Calculated properties

compound	space group	case	theory	remark	result
the gas-phase dissociation AlCl2(dmae) → AlCl(dmae) + Cl	-	dmae: 2-dimethylaminoethoxo	ωB97M-V//ωB97X-D3(BJ)	not checked against measurements	bond dissociation energy at 0 K 5.54 eV
formation of Mo(CO)5* and CO* from Mo(CO)6* on the (110) facet of Mo already carrying 4.6 CO* per nm²	-	slab area 1.75 × 10⁻¹⁴ cm² per cell	harmonic transition-state theory on rev-vdW-DF2	this method missed its lab check on clean surfaces' barriers; the barrier may be too high, as the path starts above the reactants' lowest state; may be too fast, as any rise to the separated fragments isn't counted	log10 of the forward rate coefficient in s⁻¹ at 200 °C 7.9; log10 of the forward rate coefficient in s⁻¹ at 300 °C 8.7; log10 of the forward rate coefficient in s⁻¹ at 400 °C 9.3; log₁₀ of the reaction probability per gas-surface collision at 300 °C, without blocking by the layer 0.0
α-cristobalite SiO2 (101) with silanol number α_OH = 4.9 nm⁻² (single silanols)	-	N atom (in a molecule with no bond to the surface; bonded to H, C and Si; accepting an H bond from O, donating an H bond to O; one of 2 alike) of intact adsorbed SiH2(NHtBu)2, coverage 0.61 × 10¹⁴ cm⁻²	r2SCAN ΔSCF on r2SCAN+rVV10 geometries	not checked against measurements	core-level N 1s binding-energy shift (relative to N bonded to H, C and Si in gaseous SiH2(NHtBu)2) 0.61 eV; initial-state part of the N 1s shift (relative to N bonded to H, C and Si in gaseous SiH2(NHtBu)2) 1.35 eV; final-state (screening) part of the N 1s shift (relative to N bonded to H, C and Si in gaseous SiH2(NHtBu)2) -0.74 eV
CuAl2	I4/mcm, #140	Ti_Al-O_i pair, θ phase, 96-atom host supercell	RPBE on rescaled r2SCAN geometries	not checked against measurements; the interaction reaches far, so further shells and periodic images may matter; only an order of magnitude, with no vibrational entropy	log₁₀ K_eq for the pairing reaction X + Y ⇌ XY at 100 °C (dilute limit, concentrations normalized per host atom) 2.1; log₁₀ K_eq for the pairing reaction X + Y ⇌ XY at 400 °C (dilute limit, concentrations normalized per host atom) 1.6
wurtzite Al0.75Sc0.25N containing 16.7 at.% indium relative to total cations	-	zero external stress, single Al28Sc12In8N48 SQS cell, concerted ferroelectric switching via layered hexagonal geometry	HSE06 on r2SCAN+rVV10 geometries	not checked against measurements	energy barrier to polarisation reversal, ΔE_b 177.7 meV per formula unit
RuO(OH)* fragmentation step giving RuO* + OH* on an Ru(10-11) slab	-	-	rev-vdW-DF2	-	ruthenium-oxygen distance in the activated complex (bond being broken) 2.70 Å; TS imaginary mode frequency with a frozen slab (absolute value) 164 cm-1; net charge on the adsorbate at the saddle point (Bader partitioning) -1.00 e; E_ZPE(TS) − E_ZPE(IS) -0.04 eV
isolated neutral Be–I atom pair	-	lowest-energy state found, μ > 0 for I(δ+) polarity	scalar-relativistic r2SCAN	-	electric dipole moment at an internuclear distance of 1.6 Å 1.54 D; electric dipole moment at an internuclear distance of 1.8 Å 0.96 D; electric dipole moment at an internuclear distance of 2 Å 0.21 D
a-Al2O3 with an OH site density of 7.2 sites/nm²	-	reaction O-H* + MoO2Cl2 → O-MoO2Cl* + HCl at a full inhibitor layer of ethanethiol (bound by EtSH + OH* → C2H5S* + H2O; 4.5 per nm²), less one molecule per cell,, 1.11 nm² surface unit cell, gas-phase pressure of 10 Pa	transition-state theory on optB88-vdW//r2SCAN+rVV10	not checked against measurements; one patch of a glass that a learned potential made; the slab has a lower form; with estimated vibrations	E_a(from adsorbed state, 400 °C) in the Arrhenius rate law 0.57 eV; log10[k(400 °C)/s⁻¹] for the adsorbed precursor state reacting 8.9; decadic logarithm of the reverse reaction rate constant, k in s⁻¹, at 400 °C 10.8; log10 of the reaction probability at 400 °C -0.8
amorphous multicomponent oxide with In, Ga and Zn cations in a mole ratio of 1:3:6	-	O atom (bonded to 1 Ga and 3 Zn at 1.95 to 2.09 Å), quenched sample no. 4, free of defects	HSE06 on r2SCAN geometries	such values missed their lab check; a learned potential made the glass	C_Q(¹⁷O) 4.72 MHz
InGaZnO4	P2/m, #10	(O_i–H_i) defect complex, row-type Ga/Zn arrangement, net charge -1, symmetry strictly C1 but almost Cs	RPBE at r2SCAN's lattice	the defect has a further local mode, which wasn't calculated	H...O separation between the hydrogen of the defect and the closest acceptor it points towards 1.979 Å; O–H bond length at the defect 0.965 Å
isolated neutral He–Li atom pair	-	zero of energy at infinitely separated atoms, lowest electronic state obtained	scalar-relativistic r2SCAN	not checked against measurements	interaction energy at a separation of 2 Å 0.244 eV; interaction energy at a separation of 2.2 Å 0.194 eV; interaction energy at a separation of 2.4 Å 0.152 eV; interaction energy at a separation of 2.6 Å 0.115 eV; interaction energy at a separation of 2.8 Å 0.083 eV; interaction energy at a separation of 3 Å 0.059 eV
amorphous In-Ga-Zn oxide (In:Ga:Zn = 2:1:2)	-	O atom (bonded to 4 In; 3.41 Å from the defect) at an O vacancy holding two H (charge +2; as one H on metal and a hydroxyl; the missing O was bonded to 2 In, 1 Ga and 1 Zn; nearest metals Zn at 1.9 Å, In at 2.2 Å, Ga at 2.4 Å, In at 2.6 Å and Zn at 3.2 Å)	LAK on r2SCAN geometries	such values missed their lab check; a learned potential made the glass	C_Q(¹⁷O) -0.61 MHz
reactant complex (RC) for the ligand-exchange reaction WF6 + SiH3N(CH3)2 → W(N(CH3)2)F5 + SiH3F in the gas phase	-	spin singlet	r2SCAN-D4//ωB97X-D3(BJ)	not checked against measurements	298 K enthalpy referenced to the isolated reactants -23.0 kJ mol⁻¹
fluorinated wurtzite ZnO(0001), with 5.6 bridging F per nm², after replacing 1.8 O per nm² by 2 F each	-	removal of one surface atom as ZnF2(g), 1.08 nm² cell	rev-vdW-DF2//r2SCAN+rVV10	not checked against measurements; a rebuilt layer, which a real surface needn't reach; an upper bound; the polar slab has an unscreened field	lowest-energy removal cost among the sites examined, any ligands taken off the surface 3.41 eV
gaseous OsBr2⁻	-	quartet, anion of: osmium dibromide	ωB97X-D3(BJ)	-	harmonic frequency 1 of 4 (lowest to highest) 61 cm-1; harmonic frequency 2 of 4 (lowest to highest) 61 cm-1; harmonic frequency 3 of 4 (lowest to highest) 213 cm-1; harmonic frequency 4 of 4 (lowest to highest) 254 cm-1
adsorbed CH2F2 on clean anatase-TiO2(101)	-	adsorbed as the whole molecule, 0.86 per square nanometre	r2SCAN+rVV10	not checked against measurements	adsorption energy (negative if bound) -0.59 eV
gas-phase ion-pair formation e⁻ + Me2C=CH2 → CH3C(CH)CH3⁺ (rearranged) + H⁻ + e⁻	-	parent molecule: isobutene	CCSD(T)//ωB97X-D3(BJ)	not checked against measurements	thermochemical onset at 0 K 11.23 eV
dissociative ionization of gaseous InCl2(NC4H8) by electron impact to give InCl2, rearranged NC4H8⁺ and 2 outgoing electrons	-	ligand: pyrrolidino	r2SCAN-D4//ωB97X-D3(BJ)	not checked against measurements	thermochemical onset at 0 K 7.41 eV
α-Ga2O3	R-3c, #167	As_Ga defect, neutral defects, 1 × 10²⁰ cm⁻³, directionally averaged	r2SCAN + T-matrix and Boltzmann transport	this method missed its lab check; may not be converged in the phonon mesh	phonon thermal conductivity k_ph at 300 K for a Casimir length of 20 nm 5.48 W/mK; phonon thermal conductivity k_ph at 300 K for a Casimir length of 100 nm 8.12 W/mK; phonon thermal conductivity k_ph at 300 K for a Casimir length of 1000 nm 11.7 W/mK
amorphous multicomponent oxide with In, Ga and Zn cations in a mole ratio of 5:1:3	-	Zn atom (bonded to 4 O; 3.85 Å from the defect) at an O vacancy (charge 0; the missing O was bonded to 3 In and 1 Ga; nearest metals In at 2.0 Å, In at 2.1 Å, In at 2.3 Å, Ga at 2.6 Å and In at 3.5 Å)	r²SCAN	such values missed their lab check; a learned potential made the glass; it may ionize in a larger cell; the sign means little, as η is near 1	⁶⁷Zn NMR quadrupolar coupling parameter C_Q 12.4 MHz; η (EFG) 0.94
isolated neutral Mg–Ta atom pair	-	lowest-energy state found, separate α and β spatial orbitals	scalar-relativistic r2SCAN	-	⟨S²⟩ value at R = 1.2 Å 8.77; ⟨S²⟩ value at R = 1.3 Å 8.77; ⟨S²⟩ value at R = 1.4 Å 0.86; ⟨S²⟩ value at R = 1.5 Å 0.88; ⟨S²⟩ value at R = 1.6 Å 0.90; ⟨S²⟩ value at R = 1.8 Å 9.05
Ti5Si3	P6_3/mcm, #193	Au_i diffusion	r²SCAN	not checked against measurements	migration energy along [001] 0.51 eV; upper limit on the migration energy for diffusion in all three dimensions 3.56 eV; highest saddle-point energy along the Au diffusion path relative to bulk Au 1.86 eV; E_int − E_min, with E_int for the true interstitial and E_min for the lowest-energy form, on a host site 0.36 eV; migration barrier for purely interstitial diffusion, without occupying a host lattice site 0.15 eV
amorphous HfO2 with 6.7 OH per nm²	-	inhibitor layer of pentanenitrile (bound by BuCN + H* → C5H10N*), 1.19 nm² cell	rev-vdW-DF2//r2SCAN+rVV10	r2SCAN+rVV10 missed its lab check on layers' densities and losses; one patch of a glass that a learned potential made; this layer may not form	saturation coverage, until sites run out or further molecules gain over 0.5 eV less than the first 4.2 molecules per nm²
TaN/o-HfO2/TaN stack in short circuit ((001)-oriented Pca2_1 film, N-terminated (111) electrodes)	-	abrupt monodomain MFM stack, ferroelectric of 8 cation layers, rs-TaN strained to its lattice, P with respect to cubic fluorite	r2SCAN+rVV10	not checked against measurements	mean out-of-plane polar cation–anion off-centring in the bulk material 0.29 Å